the aqueous cleavage of the Al-N bond of Al(OH)2(H2O)-NH2 (a cluster model of AlN) by acid hydrolysis with H3O⁺, 3 further explicit waters, etchant at 1 mol/L, hydrolysis / LC-ωPBE-D3(BJ)/SMD//B3LYP-D4 (remark: this method missed its lab check; the metal has fewer neighbors than in many solids, so may react far more easily than its film; the metal may hold too few waters; ωB97M-V's barriers on metals are below measured ones) / Gibbs energy barrier at 25 °C (largest rise from the reactants or any minimum reached first): 40.9 kJ/mol / log10 of the Eyring rate per bond in s⁻¹ (25 °C, 1 mol/L of etchant): 5.6
the aqueous cleavage of the Si-O bond of Si(OH)3-OC2H5 (a cluster model of deposited SiO2) by H3PO4, 3 further explicit waters, etchant at 1 mol/L, associative path / ωB97M-V/SMD//B3LYP-D4 (remark: this method missed its lab check) / Gibbs energy barrier at 25 °C (largest rise from the reactants or any minimum reached first): 63.7 kJ/mol / log10 of the Eyring rate per bond in s⁻¹ (25 °C, 1 mol/L of etchant): 1.6 / log10 of the second-order Eyring rate constant per bond in L mol⁻¹ s⁻¹ (25 °C, dilute limit): 1.6
aqueous Sn-O scission with HF as the etching species (Sn(OH)F2-OSn(OH)3 cluster for SnO2), 3 additional explicit waters, etchant concentration 1 mol L⁻¹, via initial coordination of the entering ligand to the metal, not the lowest route located / r2SCAN-D4/SMD//B3LYP-D4 (remark: this method missed its lab check; the metal has fewer neighbors than in many solids, so may react far more easily than its film; the metal may hold too few waters; ωB97M-V's barriers on metals are below measured ones; forms with a further bridge, which can be much lower, were left out) / Gibbs energy barrier at 25 °C (largest rise from the reactants or any minimum reached first): 65.4 kJ/mol
aqueous cleavage of the Si-P bond of Si(OH)3-PH2 (a cluster model of phosphorus-doped silicon) by F⁻, plus 3 explicit H2O, etchant conc. 1 M, proceeding associatively / DLPNO-CCSD(T)/CBS//B3LYP-D4 plus ωB97M-V/SMD solvation (remark: this method missed its lab check) / Gibbs energy barrier at 25 °C (largest rise from the reactants or any minimum reached first): 38.5 kJ/mol / log10 of the Eyring rate per bond in s⁻¹ (25 °C, 1 mol/L of etchant): 6.1
the aqueous cleavage of the Si-O bond of Si(NH2)2(OH)-OSiH3 (a cluster model of silicon oxynitride) by HF with H3PO4, 3 further explicit waters, etchant at 1 mol/L, its parts already together, associative path / ωB97M-V/C-PCM//B3LYP-D4 (remark: this method missed its lab check; probably overstates the barrier, as another protonated group would leave first) / Gibbs energy barrier at 25 °C (largest rise from the reactants or any minimum reached first, even off the path): 69.4 kJ/mol / log10 of the Eyring rate per bond in s⁻¹ (25 °C, 1 mol/L of preassociated etchant): 0.6
aqueous Si–N hydrolysis of the Si(NH2)2(OH)-NHSiH3 cluster model of SiN_x with water as the attacking species, in neat water with 6 additional explicit waters, associative route / LC-ωPBE-D3(BJ)/SMD//B3LYP-D4 (remark: this method missed its lab check; ωB97M-V's Si-N barriers are far below those from measured etch rates) / Gibbs energy barrier at 25 °C (largest rise from the reactants or any minimum reached first): 45.6 kJ/mol / log10 of the Eyring rate per bond in s⁻¹ (25 °C, in pure water): 4.8
the aqueous cleavage of the Hf-O bond of HfF3-OHf(OH)3 (a cluster model of HfO2) by H2O2 (keeping its O-O bond), 3 further explicit waters, etchant at 1 mol/L, an alternative to the lowest path found, a path on which the metal first binds the new group / r2SCAN-D4/SMD//B3LYP-D4 (remark: this method missed its lab check; the metal has fewer neighbors than in many solids, so may react far more easily than its film; the metal may hold too few waters; ωB97M-V's barriers on metals are below measured ones; forms with a further bridge, which can be much lower, were left out) / Gibbs energy barrier at 25 °C (largest rise from the reactants or any minimum reached first): 58.2 kJ/mol
the aqueous cleavage of the Si-O bond of Si(OSiH3)(OH)2-OSiH3 (a cluster model of SiO2) by water, 4 further explicit waters, in pure water, associative path / LC-ωPBE-D3(BJ)/SMD//B3LYP-D4 (remark: this method missed its lab check) / Gibbs energy barrier at 25 °C (largest rise from the reactants or any minimum reached first): 79.9 kJ/mol / log10 of the Eyring rate per bond in s⁻¹ (25 °C, in pure water): -1.2
SiF2–NH linkage (Si–N) in the cyclic silicon nitride cluster SiF2NH(SiH2NH) cleaved by HF together with H3O⁺ in aqueous solution, microsolvated by 3 additional H2O, c(preassociated etchant) = 1 mol/L, competing associative path, not the lowest path found / PBE0-D3(BJ)/SMD//B3LYP-D4 (remark: this method missed its lab check; a structure keeps a stray imaginary mode; ωB97M-V's Si-N barriers are far below those from measured etch rates) / Gibbs energy barrier at 25 °C (largest rise from the reactants or any minimum reached first): 34.1 kJ/mol
Si–N bond cleavage by HF at SiF2-NH in the SiF2NH(SiH2NH) ring (silicon nitride cluster model) in aqueous solution, plus 3 explicit H2O, etchant conc. 1 M, proceeding associatively / LC-ωPBE-D3(BJ)/SMD//B3LYP-D4 (remark: this method missed its lab check; ωB97M-V's Si-N barriers are far below those from measured etch rates) / Gibbs energy barrier at 25 °C (largest rise from the reactants or any minimum reached first): 34.6 kJ/mol / log10 of the Eyring rate per bond in s⁻¹ (25 °C, 1 mol/L of etchant): 6.7
aqueous cleavage of the Si-O bond of Si-OH at a corner of the cube Si8O12, whose other corners bear H (a cluster model of SiO2) by H3PO4, extra explicit waters: 3, etchant: 1 M, mechanism: associative, path: alternative to the lowest found / PBE0-D3(BJ)/SMD//B3LYP-D4 (remark: this method missed its lab check) / Gibbs energy barrier at 25 °C (largest rise from the reactants or any minimum reached first): 76.1 kJ/mol
rupture of the Hf–N bond of HfF3-NH2 (a molecular model of the oxidised surface of hafnium nitride) by the OH⁻ anion in water, 3 extra explicit H2O, [etchant] = 1 M, hydrolysis pathway / ωB97M-V/C-PCM//B3LYP-D4 (remark: this method missed its lab check; the metal has fewer neighbors than in many solids, so may react far more easily than its film; the metal may hold too few waters; ωB97M-V's barriers on metals are below measured ones) / Gibbs energy barrier at 25 °C (largest rise from the reactants or any minimum reached first): 52.3 kJ/mol / log10 of the Eyring rate per bond in s⁻¹ (25 °C, 1 mol/L of etchant): 3.6
aqueous Zn-Se scission with HF as the etching species (Zn(OH)(H2O)2-SeH cluster for ZnSe), 3 added explicit waters, c(etchant) = 1 mol/L, via initial addition of the new group to the metal / r2SCAN-D4/SMD//B3LYP-D4 (remark: this method missed its lab check; the metal has fewer neighbors than in many solids, so may react far more easily than its film; the metal may hold too few waters; ωB97M-V's barriers on metals are below measured ones) / Gibbs energy barrier at 25 °C (largest rise from the reactants or any minimum reached first): 59.8 kJ/mol / log10 of the Eyring rate per bond in s⁻¹ (25 °C, 1 mol/L of etchant): 2.3
aqueous InF2(H2O)-NHIn(OH)2(H2O) + HF2⁻ reaction (In–N cleavage, InN cluster model), 3 added explicit waters, c(etchant) = 1 mol/L, via initial addition of the new group to the metal / LC-ωPBE-D3(BJ)/SMD//B3LYP-D4 (remark: this method missed its lab check; the metal has fewer neighbors than in many solids, so may react far more easily than its film; the metal may hold too few waters; ωB97M-V's barriers on metals are below measured ones; forms with a further bridge, which can be much lower, were left out) / Gibbs energy barrier at 25 °C (largest rise from the reactants or any minimum reached first, even off the path): 74.2 kJ/mol / log10 of the Eyring rate per bond in s⁻¹ (25 °C, 1 mol/L of etchant): -0.2
the aqueous cleavage of the Si-O bond of SiF3-OSiH3 (a cluster model of SiO2) by acetic acid, 3 further explicit waters, etchant at 1 mol/L, associative path / r2SCAN-D4/SMD//B3LYP-D4 (remark: this method missed its lab check) / Gibbs energy barrier at 25 °C (largest rise from the reactants or any minimum reached first): 47.4 kJ/mol / log10 of the Eyring rate per bond in s⁻¹ (25 °C, 1 mol/L of etchant): 4.5
aqueous YF2(H2O)-OY(OH)2(H2O) + HF2⁻ reaction (Y–O cleavage, Y2O3 cluster model), 3 added explicit waters, c(etchant) = 1 mol/L, via initial addition of the new group to the metal / r2SCAN-D4/SMD//B3LYP-D4 (remark: this method missed its lab check; another path, with a much lower barrier, may be taken instead; the metal has fewer neighbors than in many solids, so may react far more easily than its film; the metal may hold too few waters; ωB97M-V's barriers on metals are below measured ones; forms with a further bridge, which can be much lower, were left out) / Gibbs energy barrier at 25 °C (largest rise from the reactants or any minimum reached first): 29.6 kJ/mol / log10 of the Eyring rate per bond in s⁻¹ (25 °C, 1 mol/L of etchant): 7.6